As measured, TiO2 (phase not stated) has a band gap of 3.0 eV (bulk). HSE06 predicts that TiO2 in Fd-3m has a calculated energy gap of 5.1 eV.
GGA-PBE gives Al3BN4 in P-43m, #215 (remark: without LO-TO splitting) an ω_max(Γ) of 752 1/cm.
GGA-PBE predicts that LaLu2SbO6 in R32 has a hole eff. mass (directional harmonic avg.) of 2.151 m_0.
In the lab, unstrained Y2O3 (Ia-3) shows a band gap of 5.6 eV (approximate). GGA-PBEsol predicts that Y2O3 (yttria) in P-3m1, #164 (lattice parameters set to La2O3 values) has a calculated energy gap of 3.5 eV.